First-principles data

crystal  system  functional  remark  ²⁷Al isotropic hyperfine coupling constant [MHz]  ²⁷Al dipolar hyperfine coupling b (A∥ = a_iso + 2b) [MHz]
theta-Al2O3  Al-site vacancy (V(Al)), charge -2, spin 1/2, on the Al site with 4 O at a mean 1.77 Å, about Cs symmetry, nucleus: Al with 6 O at 1.85 to 2.02 Å, 1.9 Å from the atom with the most spin, mean of 2 alike  DFT-HSE06  the isotropic part lacks core polarization  -24.3  1.19